zinc-blende GaAs [F-43m], O dopant on an As site complexed with an As antisite on the Ga site, charge 0, spin 1/2, about C3v symmetry, nucleus: As with 4 Ga at 2.45 to 2.51 Å, 4.54 Å from the atom with the most spin, mean of 6 alike / hybrid DFT (HSE06) (remark: this charge is never the stable one; the cell is far too small for this state; the isotropic part lacks core polarization; in a test radical the isotropic part was over 25% off the all-electron value) / isotropic ⁷⁵As hyperfine coupling a 74.8 MHz / axial ⁷⁵As hyperfine coupling b (A∥ = a + 2b) 2.85 MHz